First-principles data

* HfTiNi2SiGe (Cm): DFT (PBEsol) mixing energy relative to HfTiNi2Si2 and HfTiNi2Ge2 in the R3m structure -0.667 meV per atom